Computed values

* D03 Fe3Ga (space group #225): DFT-LDA magnetic moment per atom 1.48 μB/atom
* TaTiSi2 (tantalum titanium silicide) (space group #166): PET-OMat-S (machine-learned potential) (remark: without LO-TO splitting) maximum zone-center phonon frequency (no LO-TO splitting) 376 cm^-1
* Hf3NbN4 (hafnium niobium nitride) (space group #123): DFT (PBE) density 12.34 g cm⁻³, average nearest-neighbor distance ⟨dNN⟩ 2.224 angstrom, unit cell dimension a 3.190 angstrom, c-axis lattice parameter 9.050 angstrom, average distance from the Hf site to its 6 nearest neighbors 2.257 angstrom
* PtNiSi (platinum nickel silicide) (space group #156): TPSS (remark: doubtful: it includes the strain energy of another functional's geometry) heat of formation -0.51 eV atom⁻¹
* Ti2TaCu6Pt3 (space group Pmm2): PET-OMat-S (machine-learned potential) bulk modulus 162 GPa
* Be2Zn2SeSTe2 (space group P3m1): PET-OMAD-S (machine-learned potential) V/N 21.6 Å^3/atom
* MgCu4S5 (magnesium copper sulfide) (space group #82): r2SCAN meta-GGA density 3.990 g cm⁻³, average nearest-neighbor distance ⟨dNN⟩ 2.256 angstrom, unit cell dimension a 8.364 angstrom, c-axis lattice parameter 5.221 angstrom, average distance from the Cu site to its 4 nearest neighbors 2.245 angstrom
* Hf3Zr2N5 (space group R-3m), +2% uniaxial strain along [1-100]: PET-OMAD-S (machine-learned potential) V/N 11.6 Å^3/atom
* ordered HgSe0.25Te0.5S0.25 (space group #39), (001) biaxial strain, ε = -0.75%: DFT (PBEsol) strain energy 0.416 meV atom⁻¹, half-trace of the in-plane stress tensor (compression negative) -0.286 GPa
* intermetallic CuZr (space group #221), ε_biax = +3% in the (111) plane, all other strains zero: DFT (PBE) (remark: doubtful) magnetic moment per atom 0.24 μB/atom
* Cd3Sc2SiO8 (space group #8): r2SCAN meta-GGA calculated band gap Eg 1.62 eV
* Sc3P2 (scandium phosphide) (space group #83), (001) biaxial strain, ε = -1.5%: SevenNet-l3i5 (machine-learned potential) V/N 18.8 Å^3/atom